crystal & space group & theory & formation energy per atom [eV per atom] \\
\hline
LaZrCo2Sn2 & P-3m1 & MACE-MPA-0 (machine-learned potential) & -0.51 \\